Q: What does RPA@r²SCAN give for GaB2N3 (Amm2) (remark: doubtful: the cell and its end members may not have kept one structure)?
A: The formation energy referenced to the P-6m2 phases of BN and GaN is 106.1 meV per atom.

Q: What does PET-MAD-S 1.6 (machine-learned potential) give for Ga5BN6 (P-62m) (remark: doubtful: it includes the strain energy of another functional's geometry)?
A: The formation energy referenced to the P-6m2 phases of BN and GaN is 137.7 meV per atom.